DFT results

compound & space group & case & method & mean nearest-neighbour distance [Å] & slab thickness between the outermost nuclei [Å] & separation of the closest pair of atoms [Å] \\
\hline
CdZnS$_{2}$ & R3m & (11-20) face, 5.9 Å film & DFT-PBEsol & 2.345 & 4.496 & 2.240 \\
PtCu$_{3}$ & Pmmm & (110) face, 6.5 Å film & DFT-PBE & 2.586 & 4.348 & 2.553 \\
Ta2CN & P3m1 & (11-20) surface, 6.5 Å film & DFT-PBEsol & 1.996 & 4.988 & 1.945 \\
Pb$_{2}$SSe & P4/nmm & (100) face, 8.6 Å film & DFT-PBEsol & 2.786 & 6.452 & 2.732 \\
NiCuAl & P3m1 & (11-20) face, 6.6 Å film & DFT-PBEsol & 2.392 & 5.738 & 2.311 \\
chalcopyrite CuInS$_{2}$ & I-42d & (110) face, 3.9 Å film & DFT-PBE & 2.322 & 2.528 & 2.221 \\
RbNaF$_{2}$ & P4/mmm & (110) face, 5.3 Å film & DFT-r2SCAN & 2.411 & 3.134 & 2.164 \\
Ni$_{2}$MgSn & Fm-3m & (110) face, 10.8 Å film & DFT-PBEsol & 2.578 & 8.970 & 2.476 \\